Calculated properties

Calculations on Zn substituting for Sb (5-fold site) in stibnite Sb2S3 (Pnma) (1 in 16) with rVV10 yield a substitution energy of 0.62 eV.

With DFT (PBEsol), we obtain for a substitutional Pd impurity at the Cu site in ScAuCuGa (F-43m) (1 of 8 replaced) a substitution energy of -0.87 eV.